DFT results

rev-vdW-DF2 gives the reaction Pt(CH2CHCH2)2* → Pt(CH2CHCH2)* + CH2CHCH2* on Pt(111) a Pt-C bond length in the transition state (breaking bond) of 2.55 Å, a magnitude of the imaginary frequency at the transition state in the rigid-slab approximation of 177 cm-1, a net atomic Bader charges summed over the adsorbate in the transition state of 0.18 e and a ΔZPE‡ (forward) of -0.04 eV.